Within transition-state theory on r2SCAN+rVV10, a single Cu adatom at a B-type step on Cu(111) with Al in every other edge site (remark: this method missed its lab check on barriers; the added element's arrangement is assumed; the prefactor is assumed, and may be tenfold off; only a scale, as the barrier is under 3 kT) is found to have a single-path rate of adatom descent at the step via atomic exchange at 250 °C of 2.1e+11 s⁻¹ and a single-path rate of adatom descent at the step via atomic exchange at 400 °C of 3.5e+11 s⁻¹.

a single Ru adatom at a B step (with a triangular microfacet), with Si in every third site of its edge, of Ru(0001) was studied in transition-state theory on r2SCAN+rVV10 with PBEsol's prefactor (remark: this method missed its lab check on barriers; functionals disagree on its spin; the slab's magnetism may be an artefact; the added element's arrangement is assumed; the prefactor is assumed, and may be tenfold off), where its single-path rate of adatom descent at the step via atomic exchange at 25 °C equals 7.1e+08 s⁻¹, its single-path rate of adatom descent at the step via atomic exchange at 100 °C equals 3.9e+09 s⁻¹, its single-path rate of adatom descent at the step via atomic exchange at 250 °C equals 2.7e+10 s⁻¹ and its single-path rate of adatom descent at the step via atomic exchange at 400 °C equals 8.1e+10 s⁻¹.

a single Mo adatom at a close-packed step, with Bi in every second site of its edge, of Mo(110) was studied in transition-state theory on r2SCAN+rVV10 (remark: this method missed its lab check on barriers; the adatom is metastable, as it's lower once it enters or rearranges the surface; the slab's magnetism may be an artefact; the added element's arrangement is assumed; the prefactor is assumed, and may be tenfold off), where its single-path rate of adatom descent at the step via atomic exchange at 25 °C equals 180000 s⁻¹, its single-path rate of adatom descent at the step via atomic exchange at 100 °C equals 4.8e+06 s⁻¹, its single-path rate of adatom descent at the step via atomic exchange at 250 °C equals 1.9e+08 s⁻¹ and its single-path rate of adatom descent at the step via atomic exchange at 400 °C equals 1.5e+09 s⁻¹.

a single Rh adatom at an Al-substituted A-type step of Rh(111), with every second edge atom replaced by Al was studied in transition-state theory on RPBE with PBEsol's prefactor (remark: the same calculation in r2SCAN+rVV10 missed its lab check on barriers; the added element's arrangement is assumed; the prefactor is assumed, and may be tenfold off), where its single-path rate of adatom descent at the step via atomic exchange at 25 °C equals 2.9e+06 s⁻¹, its single-path rate of adatom descent at the step via atomic exchange at 100 °C equals 4.3e+07 s⁻¹, its single-path rate of adatom descent at the step via atomic exchange at 250 °C equals 9.4e+08 s⁻¹ and its single-path rate of adatom descent at the step via atomic exchange at 400 °C equals 5.2e+09 s⁻¹.

a single Ir adatom at a B-type step on Ir(111) with W in every other edge site was studied in transition-state theory on PBEsol with r2SCAN+rVV10's prefactor (remark: the same calculation in r2SCAN+rVV10 missed its lab check on barriers; the added element's arrangement is assumed; the prefactor is assumed, and may be tenfold off), where its single-path rate of adatom descent at the step via atomic exchange at 25 °C equals 0.89 s⁻¹, its single-path rate of adatom descent at the step via atomic exchange at 100 °C equals 290 s⁻¹, its single-path rate of adatom descent at the step via atomic exchange at 250 °C equals 210000 s⁻¹ and its single-path rate of adatom descent at the step via atomic exchange at 400 °C equals 8.1e+06 s⁻¹.

Within transition-state theory on RPBE, a lone Ir adatom at a square-microfaceted A step on Co(0001) (remark: the same calculation in r2SCAN+rVV10 missed its lab check on barriers; the prefactor is assumed, and may be tenfold off) is found to have a single-path rate of adatom descent at the step via atomic exchange at 25 °C of 7.2e+09 s⁻¹, a single-path rate of adatom descent at the step via atomic exchange at 100 °C of 2.2e+10 s⁻¹ and a single-path rate of adatom descent at the step via atomic exchange at 250 °C of 7.8e+10 s⁻¹.

an Al monomer at an A step, the kind with square microfacets, on Al(111) was studied in transition-state theory on PBEsol with r2SCAN+rVV10's prefactor (remark: the same calculation in r2SCAN+rVV10 missed its lab check on barriers; the prefactor is assumed, and may be tenfold off; only a scale, as the barrier is under 3 kT), where its single-path rate of adatom descent at the step via atomic exchange at 25 °C equals 6.6e+11 s⁻¹, its single-path rate of adatom descent at the step via atomic exchange at 100 °C equals 8.6e+11 s⁻¹, its single-path rate of adatom descent at the step via atomic exchange at 250 °C equals 1.2e+12 s⁻¹ and its single-path rate of adatom descent at the step via atomic exchange at 400 °C equals 1.4e+12 s⁻¹.

Within transition-state theory on RPBE with PBEsol's prefactor, a lone Ru adatom at a square-microfaceted A step on Pt(111) (remark: the same calculation in r2SCAN+rVV10 missed its lab check on barriers; the adatom is metastable, as it's lower once it enters or rearranges the surface; the prefactor is assumed, and may be tenfold off; only a scale, as the barrier is under 3 kT) is found to have a single-path rate of adatom descent at the step via atomic exchange at 400 °C of 2.1e+11 s⁻¹.